DFT (PBEsol) run on YCo3O6 (space group C2/m), Mn substituting for Co (site 1 of 2), 1 in 9 (remark: doubtful) finished: substitutional energy = -1.0 eV
DFT-LDA run on HfVGe(001) (space group #129), 14.4-Å-thick slab (remark: doubtful: it includes the strain energy of another functional's geometry) finished: surface energy σ = 2.5 J/m2
PET-MAD-S 1.6 (machine-learned potential) run on LuPtP (space group #187) finished: mean atomic volume = 18 A^3/atom
DFT-LDA run on α-Sr₂CrO₄(001), 18.8-Å-thick slab finished: vacuum work function = 2.7 eV